Calculated properties

SevenNet-l3i5 (machine-learned potential) predicts that InGaAl₄P₆ (space group C222) (-1.5% axial strain in the [010] direction) has an E_strained − E_unstrained of 1.028 meV per atom and a σ_uniaxial (tensile > 0) of -0.999 GPa.
DFT (LDA) predicts that HfZr₄S₅Se₅ (space group P3m1) (remark: doubtful: it includes the strain energy of another functional's geometry) has an enthalpy of formation of -1.51 eV per atom.